First-principles data

1. Sn<sub>2</sub>Ir (Fm-3m, no. 225), (001)-plane biaxial strain: +1.6%, cell clamped out of plane: HSE06 density of states within about 0.2 eV of the Fermi level 0.368 states/eV per atom, mean Fermi velocity 8.667 10⁵ m/s
2. GaPu (R-3m, no. 166): v2-sregTM (remark: not the ground state) density of states within about 0.2 eV of the Fermi level 1.185 states/eV per atom, mean Fermi velocity 2.956 10⁵ m/s, spin polarisation near the Fermi level 38.67 %, largest spin moment on one atom 4.273 μB
3. AgAlF<sub>6</sub> (R-3, no. 148), uniaxial strain ε = -2% along [0001]: r2SCAN (remark: doubtful: the average over energy may be far from the value at the Fermi level itself, and can even change the other way) density of states within about 0.2 eV of the Fermi level 1.328 states/eV per atom
4. NbTa (Cmmm), on the lattice of NbMo: r2SCAN density of states within about 0.2 eV of the Fermi level 1.250 states/eV per atom, mean Fermi velocity 5.899 10⁵ m/s
5. Cu2AsCl (P3m1), at 1.5 GPa: PBEsol density of states within about 0.2 eV of the Fermi level 0.371 states/eV per atom, mean Fermi velocity 5.009 10⁵ m/s
6. Hf4PtGa (I422): rSCAN density of states within about 0.2 eV of the Fermi level 0.945 states/eV per atom
7. V2RuNi3 (P4/mmm): PBEsol density of states within about 0.2 eV of the Fermi level 1.264 states/eV per atom, shear modulus (Hill average) 109.0 GPa, Young's modulus (Hill average) 284.9 GPa, elastic constant C11 424.5 GPa, elastic constant C12 127.8 GPa, elastic constant C13 187.7 GPa
8. BeCuSe<sub>2</sub> (I-42d, no. 122), under uniaxial strain of +1% in the [110] direction, other dimensions fixed: EV93 density of states within about 0.2 eV of the Fermi level 0.708 states/eV per atom
9. Pd<sub>2</sub>Ru<sub>3</sub>Ta<sub>3</sub> (Pmmm, no. 47), (100)-plane biaxial strain: -2.25%, cell clamped out of plane: r2SCAN density of states within about 0.2 eV of the Fermi level 0.668 states/eV per atom, energy relative to the unstrained cell 29.29 meV/atom, mean in-plane stress, positive in tension -14.25 GPa
10. Pt<sub>4</sub>Pd<sub>2</sub>Ge<sub>3</sub> (Amm2, no. 38), under uniaxial strain of +2% in the [010] direction, other dimensions fixed: LDA density of states within about 0.2 eV of the Fermi level 0.243 states/eV per atom
11. WGe<sub>2</sub> (P6<sub>2</sub>22, no. 180): LDA (VWN) density of states within about 0.2 eV of the Fermi level 0.325 states/eV per atom
12. S (P4<sub>2</sub>/mnm, no. 136), at a pressure of 4 GPa: MVS (remark: doubtful) density of states within about 0.2 eV of the Fermi level 0.515 states/eV per atom, mean Fermi velocity 5.327 10⁵ m/s
13. Cd<sub>2</sub>ZnRh<sub>4</sub>Fe (P4/mmm, no. 123), keeping the FeRh<sub>4</sub>ZnIn<sub>2</sub> lattice: PBEsol density of states within about 0.2 eV of the Fermi level 0.723 states/eV per atom, spin polarisation near the Fermi level 7.83 %, largest spin moment on one atom 3.209 μB, magnetocrystalline anisotropy (positive for an easy axis) -0.038 meV/atom, magnetocrystalline anisotropy per volume (positive for an easy axis) -0.420 MJ/m³, orbital moment of the most magnetic element 0.081 μB
14. Pd<sub>5</sub>MnSi (P4/mmm, no. 123): PBEsol density of states within about 0.2 eV of the Fermi level 0.359 states/eV per atom, spin polarisation near the Fermi level 21.45 %, shear modulus (Hill average) 70.78 GPa, Young's modulus (Hill average) 187.9 GPa, elastic constant C11 251.4 GPa, elastic constant C12 151.8 GPa
15. Nb<sub>5</sub>CN<sub>4</sub> (R-3m, no. 166), at a pressure of 5 GPa: HSE06 density of states within about 0.2 eV of the Fermi level 0.371 states/eV per atom
16. MoWNbS<sub>6</sub> (P3m1, no. 156), uniaxial strain ε = -3% along [11-20]: rev-vdW-DF2 density of states within about 0.2 eV of the Fermi level 0.292 states/eV per atom
17. Al<sub>3</sub>Rh<sub>2</sub>Fe (P4/mmm, no. 123): LDA density of states within about 0.2 eV of the Fermi level 0.544 states/eV per atom
18. Zn<sub>3</sub>Ni<sub>4</sub> (I4/mmm, no. 139): LDA density of states within about 0.2 eV of the Fermi level 0.847 states/eV per atom
19. InV<sub>3</sub> (Cmcm, no. 63): HISS+SOC density of states within about 0.2 eV of the Fermi level 0.278 states/eV per atom
20. GaVGe (P3<sub>1</sub>12, no. 151), keeping the VSiGe lattice: MS1 density of states within about 0.2 eV of the Fermi level 0.521 states/eV per atom
21. PtPd<sub>3</sub>Y<sub>4</sub> (P4/mmm, no. 123): LDA density of states within about 0.2 eV of the Fermi level 0.613 states/eV per atom
22. Pd<sub>3</sub>CuIr<sub>4</sub> (Fmm2, no. 42), keeping the Ir<sub>4</sub>CuNi<sub>3</sub> lattice: BEEF-vdW density of states within about 0.2 eV of the Fermi level 1.071 states/eV per atom
23. Y<sub>2</sub>Ca<sub>6</sub>O (Fm-3m, no. 225): PBEsol density of states within about 0.2 eV of the Fermi level 1.657 states/eV per atom, shear modulus (Hill average) 5.57 GPa, Young's modulus (Hill average) 15.57 GPa, elastic constant C11 26.80 GPa, elastic constant C12 25.18 GPa, elastic constant C44 14.88 GPa
24. AlIn<sub>2</sub>Cd<sub>3</sub> (Cmmm, no. 65), (001)-plane biaxial strain: -3.6%, cell clamped out of plane: BEEF-vdW density of states within about 0.2 eV of the Fermi level 0.360 states/eV per atom
25. Ce2O3 (P-3m1), -3% biaxial strain in the (11-20) plane: r2SCAN density of states within about 0.2 eV of the Fermi level 1.249 states/eV per atom, spin polarisation near the Fermi level 99.85 %, largest spin moment on one atom 0.925 μB
26. Hf2ZrSe4Te2 (Cm), at 4 GPa: BEEF-vdW density of states within about 0.2 eV of the Fermi level 0.188 states/eV per atom
27. Ag<sub>3</sub>Nb<sub>5</sub> (Cmm2, no. 35): PBEsol density of states within about 0.2 eV of the Fermi level 0.797 states/eV per atom
28. Sn<sub>6</sub>AuPd<sub>3</sub> (R-3m, no. 166): r2SCAN+rVV10 density of states within about 0.2 eV of the Fermi level 0.314 states/eV per atom
29. Hf<sub>2</sub>OCl<sub>5</sub> (I4/mmm, no. 139): mBEEF density of states within about 0.2 eV of the Fermi level 0.329 states/eV per atom
30. Ag<sub>5</sub>ZrMg<sub>4</sub> (P4/mmm, no. 123): LAK density of states within about 0.2 eV of the Fermi level 0.463 states/eV per atom
31. CoPt<sub>2</sub>RuGe<sub>2</sub> (P-6m2, no. 187): r2SCAN density of states within about 0.2 eV of the Fermi level 0.821 states/eV per atom
32. PdSrF<sub>5</sub> (Immm, no. 71), keeping the CaPdF<sub>5</sub> lattice: r2SCAN density of states within about 0.2 eV of the Fermi level 0.080 states/eV per atom